Crystal & System & Theory & Remark & Decadic logarithm of the Eyring–Polanyi rate per bond in s⁻¹ at 80 °C with etchant at 1 mol dm⁻³ \\
\hline
F⁻-induced scission of the Si-Cl bond of the halogen-etched Si model cluster Si(SiH$_3$)$_3$-Cl in water & 1 further explicit water, etchant at 1 mol/L, associative path & DLPNO-CCSD(T)/CBS//B3LYP-D4 plus ωB97M-V/SMD solvation & this method missed its lab check; the change with temperature is unreliable; rough, as its top isn't a saddle; with so few waters the separated reactants lie too high, so the etchant seems too reactive & 7.4 \\